First-principles data

1. YNbAsO [P4/nmm, tetragonal], Y_Nb⁰ center, 32-atom simulation cell, with respect to the elemental phases: r2SCAN+rVV10 (remark: doubtful) formation energy 0.67 eV
2. W₂Si [I4/mcm, tetragonal], V_Si⁰ center, 24-atom supercell, Si-rich conditions: r²SCAN formation energy 2.11 eV